At the DFT (r2SCAN) level, RuInO₄ [P2₁/c] shows a density of states N(E) averaged over approximately EF ± 0.4 eV of 0.216 states/eV per atom, a spin polarisation of the electronic states near the Fermi level of 49.82 % and a maximum local spin moment of 1.944 μB.